First-principles data

* rhombohedral In₂NAs (No. 160): DFT-PBE volume 22.2 Å³/atom